DFT results

Compound, System, Method, Remark, Mean length of the stretching bonds [Å]
β-Si3N4(0001) with 6.0 NH2/nm² and 6.0 NH/nm², "band of the antisymmetric N-H stretch of weakly hydrogen-bonded NH2 bonded to Si (one mode per cell) at the reacting site after the step N-H* + N-Hf(NH2)3* → (N)2Hf(NH2)2* + NH3 (earlier: HfCl4 binds at N-H and loses Cl as HCl, then NH3 replaces the grafted group's Cl with NH2, releasing HCl (three times)), A_cell = 1.5 nm²", rev-vdW-DF2, the product may have lower forms, 1.020